Calculated properties

tetragonal LaSb2Zn (space group P4/nmm, #129)
functional: r2SCAN+rVV10
density ρ: 7.11 g/cm³
energy relative to competing phases: 64 meV/atom
E_coh: 3.62 eV per atom
DOS(EF): 0.38 per eV per atom

cubic PdWZr2 (space group Fm-3m, #225), without spin polarization
functional: r2SCAN+rVV10
density ρ: 10.76 g/cm³
E_coh: 6.41 eV per atom
DOS(EF): 0.433 per eV per atom

hexagonal CaCuSi (space group P63/mmc, #194)
functional: DFT (r2SCAN)
density ρ: 3.63 g/cm³
E_coh: 3.97 eV per atom
DOS(EF): 0.809 per eV per atom

Ba2MgAl4Si (space group Pmmn)
functional: DFT (PBE)
density ρ: 3.54 g/cm³
energy relative to competing phases: 38 meV/atom
E_coh: 3.21 eV per atom
DOS(EF): 0.31 per eV per atom